DFT results

HSE06 predicts that FeCo2Ir2ZnGa2 (Fmm2) has a total magnetic moment per atom of 0.76 μ_B/atom.

MS0 predicts that Ni8Pt2FeMn5 (P-1) has a total magnetic moment per atom of 1.67 μ_B/atom.

HSE06 predicts that AuUCsTe3 (Cmcm) (+2.4% (010) biaxial strain) has a total magnetic moment per atom of 0.33 μ_B/atom.

r2SCAN gives MnCoAl4O8 (F-43m) (remark: not the ground state) a total magnetic moment per atom of 0.57 μ_B/atom.

HSE06 gives Cu2Rh5Mn (I4/mmm) (+1.6% biaxial (100) strain at constant perpendicular cell length) a total magnetic moment per atom of 0.39 μ_B/atom.

optB88-vdW gives Sc2MnCo3 (Cmmm) (on the lattice of Sc2MnRh3) a total magnetic moment per atom of 0.78 μ_B/atom.

r2SCAN+SOC predicts that AuFe4Mo (F-43m) (+2% (001) biaxial strain) (remark: doubtful: the result may owe much to the strain of another method's geometry) has a total magnetic moment per atom of 1.28 μ_B/atom.

PBEsol predicts that Al4PtNiCo10 (Imm2) (ε_[100] = -4.5%, uniaxial) has a total magnetic moment per atom of 0.80 μ_B/atom.